Computed values

We ran RPBE on r²SCAN geometries on the recoil ejection of AlCl from the surface of α-Al₂O₃(0001) originally bare, then O → 2 Cl substitution at 2.9 per nm² (kick along the outward normal to the group fragment of 1 Al and 1 Cl as a whole, which has 2 Al-O and 2 Al-Cl bonds to the surface and whose Al lies 1.64 Å below the highest atom, 1.37 nm² cell at 0 K) (remark: not checked against measurements) and found that its frozen-atom removal energy (to take neutral fragment of 1 Al and 1 Cl far away with every atom frozen) is 8.28 eV.

We ran RPBE on r²SCAN geometries on the recoil ejection of Ti from the surface of fluorinated anatase TiO2(001), with 4.7 terminal F per nm² (outward normal impulse on the titanium atom, bound to the surface via 5 oxygen neighbors and recessed 1.67 Å from the highest atom, 1.28 nm² simulation cell at 0 K) (remark: not checked against measurements; the free atom's calculated spin isn't the real one's) and found that its frozen-atom removal energy (to take neutral Ti far away with every atom frozen) is 20.31 eV.

We ran RPBE on r²SCAN geometries on the recoil ejection of HfF5 from the surface of fluorine-modified monoclinic HfO₂(1̄11) (formerly bare, O substituted by 2 F, 10.7 per nm²) (outward normal recoil on the HfF₅ moiety as a whole, bridging ligands shared with neighbours included, surface coordination 2 Hf-F/3 F-Hf, Hf 1.89 Å down from the highest atom, 1.31 nm² surface cell, 0 K) (remark: not checked against measurements) and found that its frozen-atom removal energy (to take neutral HfF5 far away with every atom frozen) is 10.86 eV.

When the recoil ejection of SiH2 from the surface of hydrogen-terminated silicon (110) surface (one H per topmost atom) after uptake of 0.8 HCl per square nanometer (T = 0 K, supercell area 1.25 nm², outward normal recoil of the whole SiH₂ species, with its Si atom 1.36 Å deeper than the topmost atom and 2 Si–Si bonds to the surface) is calculated with r²SCAN+rVV10 on r²SCAN geometries (remark: the same calculation in r2SCAN missed its lab check on differences between elements' cohesive energies), the frozen-atom removal energy (to take neutral SiH2 far away with every atom frozen) is 5.47 eV.

We ran RPBE on r²SCAN geometries on the recoil ejection of H from the surface of α-cristobalite SiO2(101) with 4.9 F per nm², then modified (added HF: 0.6 per nm²) (kick along the outward normal to the H atom, which has 1 H-O bond to the surface and is outermost, 1.63 nm² cell at 0 K) (remark: not checked against measurements) and found that its frozen-atom removal energy (to take neutral H far away with every atom frozen) is 5.42 eV.

When the recoil ejection of F from the surface of surface obtained by adding 21.2 F atoms per nm² to bare W(110) (outermost F atom with 1 F-W bond to the surface, recoil along the outward surface normal, 0.85 nm² cell, 0 K) is calculated with RPBE on r²SCAN geometries (remark: the same calculation in r2SCAN missed its lab check on differences between elements' cohesive energies), the frozen-atom removal energy (to take neutral F far away with every atom frozen) is 6.17 eV.

We ran r²SCAN+rVV10 on r²SCAN geometries on the recoil ejection of Ge from the surface of fluorinated rutile GeO2(110), with 5.6 terminal F and 5.6 bridging F per nm² (kick along the outward normal to the Ge atom, which has 4 Ge-O and 2 Ge-F bonds to the surface and lies 1.96 Å below the highest atom, 1.07 nm² cell at 0 K) (remark: not checked against measurements) and found that its frozen-atom removal energy (to take neutral Ge far away with every atom frozen) is 16.43 eV.

We ran RPBE on r²SCAN geometries on the recoil ejection of H from the surface of a-Si₂N₂O bearing 1.7 NH₂, 3.4 OH and 3.4 NH per nm² (outermost H atom with 1 H-N bond to the surface, recoil along the outward surface normal, 1.18 nm² cell, 0 K) (remark: not checked against measurements; a learned potential made the glass) and found that its frozen-atom removal energy (to take neutral H far away with every atom frozen) is 4.95 eV.

When the recoil ejection of Mg from the surface of initially bare MgO(100), with O replaced by 2 F at 11.4 per nm² (outward normal impulse on the magnesium atom, bound to the surface via 5 fluorine neighbors and recessed 0.45 Å from the highest atom, 1.41 nm² simulation cell at 0 K) is calculated with r²SCAN (remark: not checked against measurements), the frozen-atom removal energy (to take neutral Mg far away with every atom frozen) is 13.93 eV.

We ran r²SCAN on the recoil ejection of N from the surface of bare β-Mo2N(001) (PKA: outermost N with 5 N–Mo bonds to the surface, direction: outward normal, cell: 1.44 nm², temperature: 0 K) (remark: not checked against measurements) and found that its frozen-atom removal energy (to take neutral N far away with every atom frozen) is 8.26 eV.

We ran HSE06 on r²SCAN geometries on the recoil ejection of H2S from the surface of monolayer MoS₂ with 8.6 H per nm² added (H₂S launched as a whole along the outward normal, its S having 1 bond to surface Mo and lying 0.66 Å below the outermost atom, 1.40 nm² surface cell, T = 0 K) (remark: not checked against measurements) and found that its frozen-atom removal energy (to take neutral H2S far away with every atom frozen) is 0.39 eV.

We ran HSE06 on r²SCAN geometries on the recoil ejection of N from the surface of (101̄0) surface of AlN with one F bonded to each surface Al and one H bonded to each surface N (outward normal impulse on the nitrogen atom, bound to the surface via 4 aluminum neighbors and recessed 2.47 Å from the highest atom, 0.93 nm² simulation cell at 0 K) (remark: not checked against measurements) and found that its frozen-atom removal energy (to take neutral N far away with every atom frozen) is 11.60 eV.

When the recoil ejection of GeBr from the surface of Br/Ge(100) at a coverage of 1.6 nm⁻² (substrate initially bare with p(2×2) buckled dimers) (T = 0 K, supercell area 1.28 nm², outward normal recoil of the whole GeBr species, with its Ge atom 2.18 Å deeper than the topmost atom and 3 Ge–Ge bonds to the surface) is calculated with PBEsol on r²SCAN geometries (remark: the same calculation in r2SCAN missed its lab check on differences between elements' cohesive energies), the frozen-atom removal energy (to take neutral GeBr far away with every atom frozen) is 4.49 eV.

We ran r²SCAN+rVV10 on r²SCAN geometries on the recoil ejection of TiF from the surface of initially bare TiN(100), with N replaced by 3 F at 5.6 per nm² (TiF kicked collectively along the outward normal, 1 Ti–N + 3 Ti–F bonds to the surface, Ti depth 0.74 Å below the top atom, cell area 0.71 nm², 0 K) (remark: not checked against measurements) and found that its frozen-atom removal energy (to take neutral TiF far away with every atom frozen) is 8.73 eV.

When the recoil ejection of O from the surface of pristine Cu₂O(111) (outward normal impulse on the oxygen atom, bound to the surface via 4 copper neighbors and recessed 1.14 Å from the highest atom, 1.24 nm² simulation cell at 0 K) is calculated with RPBE on r²SCAN geometries (remark: not checked against measurements), the frozen-atom removal energy (to take neutral O far away with every atom frozen) is 5.68 eV.

When the recoil ejection of SiCl from the surface of β-Si₃N₄(0001) functionalized with 6.0 Cl/nm² and 6.0 NH/nm² (entire SiCl fragment knocked perpendicularly away from the surface, initially held by 3 Si–N bonds with its Si atom 1.80 Å lower than the highest atom, lateral cell area 1.50 nm², 0 K) is calculated with HSE06 on r²SCAN geometries (remark: not checked against measurements), the frozen-atom removal energy (to take neutral SiCl far away with every atom frozen) is 12.82 eV.